Computed values

amorphous InGaZnO4 capped with amorphous SiO2 (model no. 2), model's 3 O atoms bonded to two Zn and one In in the amorphous InGaZnO4 in a stack
functional: PBEsol on HSE06 geometries
remark: atoms' shifts narrowly missed their lab check; one small model of the interface
mean initial-state ΔBE(O 1s) relative to the a-InGaZnO4 interior average: -0.24 eV
lowest initial-state shift ΔEB of the O 1s level relative to its mean in the interior of the amorphous InGaZnO4: -0.55 eV
max. initial-state O 1s BE shift (vs. mean BE inside the a-InGaZnO4): 0.21 eV

B1-phase GaN with Zn occupying 16.7% and Hf occupying 16.7% of cation sites, fully relaxed Ga32Zn8Hf8N48 supercell, one special quasi-random structure
functional: r2SCAN
remark: the same calculation in r2SCAN+rVV10 missed its lab check
total energy relative to the wurtzite structure: 575.6 meV per formula unit

amorphous SiO2 with 4.1 OH per nm², band of the antisymmetric C-H stretch of CH3 bonded to N (the higher in wavenumber of 2 such; one mode per cell) at the reacting site before the step O-H* + O-SiMe2(NMe2)* → (O)2SiMe2* + HNMe2 (earlier: SiMe2(NMe2)2 binds at O-H and loses NMe2 as HNMe2), 1.5 nm² cell
functional: r2SCAN+rVV10
remark: such values missed their lab check in r2SCAN+rVV10; one small patch, and a learned potential made the glass
wave number (harmonic): 3129 cm⁻¹
anharmonicity-corrected wavenumber (Morse model): 3006 cm⁻¹
harmonic frequency of the deuterated isotopologue (D replacing H): 2315 cm⁻¹

one Rh atom on a free-standing 1H-MoSe2 sheet with a MoSe3 vacancy complex cut from the top side, three Se neighbours of the missing Mo being absent
functional: RPBE on r2SCAN+rVV10 geometries
remark: not checked against measurements; leaving the opening costs more
penetration barrier from above, relative to the landing site: 1.00 eV
through-layer migration barrier for an atom landing on the lower face, relative to its landing site: 1.00 eV

pristine Co(0001), ordered monolayer of the carboxylic acid C7H6O2 (R-COOH → RCOO* + ½ H2, R = phenyl), packing density 3.17 molecules/nm², 1 per supercell
functional: BEEF-vdW on rev-vdW-DF2 geometries
remark: not checked against measurements
SAM formation energy per molecule vs the unfunctionalized surface and gas-phase precursor (negative if exothermic): -0.99 eV
bare-substrate work function: 5.14 eV

SiH3CH2CHCH2 on Ni-terminated δ-Ni2Si(100), axes b < a < c
functional: detailed balance with unit sticking on rev-vdW-DF2
remark: this method missed its lab check on binding energies
log10 k_des (s⁻¹) at 200 °C: -10.2
log10 k_des (s⁻¹) at 300 °C: -5.1
log10 k_des (s⁻¹) at 400 °C: -1.5

pristine Cu(111), Cl atom (bonded to Mo, and to 2 Cu of the surface; one of 2 alike) of intact adsorbed MoCl5, adsorbate coverage of 1.14 per nm²
functional: RPBE ΔSCF on r2SCAN+rVV10 geometries
remark: its lab check passed, but had no case like this; may include a change of magnetic state
Cl 2p3/2 core-electron binding energy (CEBE) from EF on a scale anchored to one measured line: 198.52 eV

cubic NbC (niobium carbide) (No. 225), Nb vacancy (V_{Nb}) diffusion, native-atom diffusion, not impurity diffusion
functional: r2SCAN
relaxation volume Ω_rel of the lowest-energy state: -3.1 Å3
relaxation volume ΔV_rel at the transition state: 4.7 Å3

perovskite SrTiO3 with 4 Ba for Sr in 8 formula units, one quasi-random cell, stress-free, space group Cc
functional: DD-PBE0 on r2SCAN+rVV10 geometries
remark: not checked against measurements
calculated band gap: 3.56 eV

Ge-Si bond oxidation by HO2⁻(aq) (Ge(OSiH3)(SiH3)2-SiH3 cluster, model for SiGe under native oxide), explicit solvation by 3 extra waters, 1 molar etchant, oxidation in more than one elementary step
functional: LC-ωPBE-D3(BJ)/SMD//B3LYP-D4
remark: this method missed its lab check; no saddle was found, so a constrained structure stands in for it
G(TS1) − G(separated reactants) for Ge–O formation at 25 °C: 20.6 kJ/mol

OH-terminated 4H-SiC(0001) (one OH per surface Si atom), band of the O-H stretch of hydrogen-bonded OH bonded to Si (12 modes per cell), slab model with a cell area of 1.0 nm²
functional: r2SCAN+rVV10
remark: an idealized termination
intensity-weighted harmonic frequency ΣI_iω_i/ΣI_i: 3640 cm⁻¹
harmonic frequency of the deuterated isotopologue (D replacing H): 2651 cm⁻¹

dissociation of adsorbed CH3NH to adsorbed CH3 and NH on Si-terminated TiSi(210) (lattice constants b < c < a)
functional: RPBE//rev-vdW-DF2
remark: not checked against measurements
surface reaction energy ΔE, each adsorbate in its own cell: -0.37 eV

ferroelectric LiNbO3 (R3c), Zr on Nb's site
functional: r2SCAN
nearest-neighbor Zr-O distance (charge state +3): 1.95 Å
off-centre displacement of the Zr atom at charge +3: 0.33 Å

bare W(110) surface, reaction [C4H11O3P]* + Ru(tmm)(CO)3 → [C4H11O3P]Ru(tmm)(CO)2* + CO (Ru(tmm)(CO)3 = tricarbonyl(trimethylenemethane)ruthenium) at a full inhibitor layer of butylphosphonic acid (bound by BuPO3H2 → PC4H10O3* + ½ H2; 5.4 per nm²), less one molecule per cell,, 1.48 nm² periodic slab, gas held at 10 Pa
functional: transition-state theory on rev-vdW-DF2//r2SCAN+rVV10
remark: not checked against measurements; a structure isn't fully relaxed; from a constrained structure, not a true saddle; the final products' energy is unknown; the reference layer relaxed to a lower form; with estimated vibrations
log10(net TOF / s⁻¹) at 150 °C, without competing reactions: -46.9
log10(net TOF / s⁻¹) at 250 °C, without competing reactions: -38.6
log10(net TOF / s⁻¹) at 350 °C, without competing reactions: -32.9

a-In–Ga–Zn–O with cation ratio In:Ga:Zn = 2:1:3, O atom (bonded to 2 In, 1 Ga and 1 Zn; 3.85 Å from the defect) at an O vacancy (charge 0; the missing O was bonded to 1 In, 1 Ga and 2 Zn; nearest metals Zn at 1.7 Å, In at 1.7 Å, Ga at 2.0 Å, Zn at 2.4 Å and Zn at 3.5 Å)
functional: r2SCAN
remark: such values missed their lab check; a learned potential made the glass; it may ionize in a larger cell; includes a lasting rearrangement of the glass
C_Q(¹⁷O): 0.51 MHz
EFG asymmetry parameter η: 0.37

antiparallel SnS2 bilayer undergoing an interlayer translation from the AbC AcB to the AbC BaC registry, out-of-plane pressure of 4 GPa, stacking labeled bottom to top, anions in uppercase
functional: rev-vdW-DF2
remark: not checked against measurements; sensitive to the choice of valence shells
sliding barrier ΔE: 58.20 meV per unit cell
energy barrier per unit area for interlayer sliding: 4.973 meV Å⁻²
interlayer shear strength: 1168 MPa

the Si adatom on Hf/Si-terminated FeB-type HfSi(110), ideal cut
functional: r2SCAN
remark: not checked against measurements; another, rearranged cut of this plane is lower; this ideal face wouldn't be stable in equilibrium
ΔEf^eff vs. stoichiometric bulk at 300 °C: -0.15 eV

reaction IrCp(CO)2* + O* → IrCp(CO)* + CO2* on Ir(111)
functional: RPBE//rev-vdW-DF2
remark: only an estimate, as no saddle converged
activation energy Ea (reference: reactants adsorbed separately): 0.49 eV

bare α-MoO3(010), recoil ejection of O from the surface, topmost O, bonded to 1 surface Mo atom, initial velocity along the outward normal, 1.29 nm² supercell, T = 0 K
functional: r2SCAN molecular dynamics
remark: not checked against measurements
residual outward Ek of escaped O (est., E_recoil = 7.439 eV): 0.25 eV
residual outward Ek of escaped O (est., E_recoil = 9.837 eV): 2.76 eV

freestanding ZnO thin film with (110) surfaces and 5 cation layers derived from the Fm-3m rocksalt structure, before adsorption
functional: r2SCAN+rVV10
remark: not checked against measurements; unsure, as the film's gap is nearly or fully closed in r2SCAN+rVV10; rough
triplet energy relative to the singlet: 2.4 eV

gaseous ZnH(SMe)⁺, doublet, cation of: hydrido(methanethiolato)zinc
functional: ωB97X-D3(BJ)
ZPVE: 1.205 eV
ω_min (harmonic): 50 cm⁻¹
max. harmonic vib. freq.: 3199 cm⁻¹

one HF molecule on a freestanding h-BN monolayer with one hydrogen-passivated nanopore (a six-atom hexagon removed, 6 rim atoms, one H per rim atom)
functional: transition-state theory on RPBE-D3(0) on r2SCAN+rVV10 geometries
remark: not checked against measurements; rough, by a factor of ten or more; no tunnelling
log10 of the crossing frequency in s⁻¹ through a single pore from the gas at 1 bar, 25 °C: -2.2
log10 of the crossing frequency in s⁻¹ through a single pore from the gas at 1 bar, 400 °C: 1.9

a-Ta2O5 with a surface OH coverage of 4.7 per nm², tricarbonyl(trimethylenemethane)ruthenium adsorbed on a full inhibitor layer of butanethiol (bound by BuSH + OH* → C4H9S* + H2O; 3.1 per nm²), less one molecule per cell,, 1.27 nm² periodic slab model
functional: transition-state theory on ωB97M-V//r2SCAN+rVV10
remark: not checked against measurements; one patch of a glass that a learned potential made; the slab has a lower form; with estimated vibrations
activation energy for molecular desorption from the Arrhenius equation at 250 °C: 0.94 eV
log10 of the first-order rate constant for molecular desorption in s⁻¹ at 150 °C: 6.3
log10 of the first-order rate constant for molecular desorption in s⁻¹ at 250 °C: 8.5
log10 of the first-order rate constant for molecular desorption in s⁻¹ at 350 °C: 9.9

a-HfO2 with a surface OH coverage of 6.7 per nm², MoO2Cl2 adsorbed on a full inhibitor layer of butanethiol (bound by BuSH + OH* → C4H9S* + H2O; 3.3 per nm²), 1.19 nm² periodic slab model
functional: r2SCAN+rVV10
remark: one patch of a glass that a learned potential made
minimum interatomic distance between Cl of the adsorbed molecule and H of the substrate surface: 2.26 Å
minimum interatomic distance between O of the adsorbed molecule and H of the substrate surface: 1.78 Å
d(Mo_mol···S_inh), shortest: 2.53 Å
height of the precursor Mo atom above the topmost heavy atom of the undisturbed layer: -1.9 Å
Q_Bader(adsorbate): -0.34 e

Al0.25Ga0.75N grown pseudomorphically on GaN(0001), N atom (bonded to 1 Al at 1.86 Å and 3 Ga at 1.96 to 1.99 Å; 2.4 Å from the defect's centre; 4.1 Å into the Al0.25Ga0.75N from the interface at the N face (000-1) of GaN) at interstitial H (charge -1; 5.4 Å into the Al0.25Ga0.75N from the interface at the N face (000-1) of GaN) in a stack
functional: HSE06
remark: one small model of the interface; the alloy is an ordered stand-in
ground-state IAO charge of N: -0.91 e

cubic boron arsenide (No. 216), boron vacancies, q = -3, n_def = 1 × 10²⁰ cm⁻³, no scattering by free carriers
functional: PBEsol (partly with r2SCAN force constants) + T-matrix and Boltzmann transport
remark: the same calculation in r2SCAN missed its lab check on dopants that give free carriers; from a small supercell, whose images affect the defect strongly; a lower structure may have been missed; this charge state may not be the stable one
mean phonon relaxation rate due to defect scattering at 1.5 THz: 0.86 ns⁻¹
mean phonon relaxation rate due to defect scattering at 2 THz: 3.0 ns⁻¹
mean phonon relaxation rate due to defect scattering at 3 THz: 25 ns⁻¹
mean phonon relaxation rate due to defect scattering at 4 THz: 150 ns⁻¹
mean phonon relaxation rate due to defect scattering at 6 THz: 83 ns⁻¹
mean phonon relaxation rate due to defect scattering at 8 THz: 70 ns⁻¹

cubic PtSbS (No. 198), structure optimized with r2SCAN
functional: HSE06
ρ₀λ figure of merit in the constant-mean-free-path approximation: 31.2 ×10⁻¹⁶ Ω m²

tetragonal Ta2Be (No. 140)
functional: RPBE + Boltzmann transport
remark: the same calculation in r2SCAN missed its lab check; the mean free path is too short for Boltzmann transport to be reliable
phonon-limited electrical resistivity along a at 373 K: 51.5 μΩ cm
ρph along the c axis at 373 K: 31.5 μΩ cm
orientationally averaged phonon-limited resistivity at 373 K: 42.5 μΩ cm

gaseous RhFCl2⁻, quartet, anion of: dichlorofluororhodium
functional: B2GP-PLYP-D3(BJ)//ωB97X-D3(BJ)
remark: a ground state's spin is unsure; an electronic state is unsure
doublet–quartet electronic energy gap (ED − EQ): 0.01 eV

gaseous GeBrI⁺, doublet, cation of: bromoiodogermylene
functional: ωB97X-D3(BJ)
ZPVE: 0.043 eV

gas-phase reaction Sc(C5Me5)3 → Sc(C5Me5)2 + C5Me5
functional: r2SCAN-D4//PBE0-D3(BJ)
remark: not checked against measurements
bond dissociation energy at 298 K (as an enthalpy): 116.5 kJ/mol

step in which adsorbed CH3OH and adsorbed Br react to give adsorbed CH3O and adsorbed HBr on Mo(110)
functional: r2SCAN+rVV10//rev-vdW-DF2
remark: not checked against measurements
surface reaction energy ΔE, each adsorbate in its own cell: 1.08 eV